crystal & space group & theory & formation energy [eV/atom] \\
\hline
Ba$_4$Pd & No. 15 & r2SCAN+rVV10 & -0.26 \\
AgBiSnTe$_3$ & No. 11 & r2SCAN+rVV10 & -0.17 \\
ordered Na$_2$Se$_{0.5}$S$_{0.5}$ & No. 123 & r²SCAN & -1.27 \\
Mn(SO$_4$)$_2$ (manganese disulfate) & No. 146 & r2SCAN+U & -1.47 \\
Mg$_2$Pd$_8$Ga & No. 12 & r²SCAN & -0.49 \\
Sr2LaRh & P4/nmm & r²SCAN & -0.35 \\
Rh2Te2IBr & Cm & r2SCAN+rVV10 & -0.47 \\
NaPmCr$_2$O$_8$ & No. 119 & r²SCAN & -2.39 \\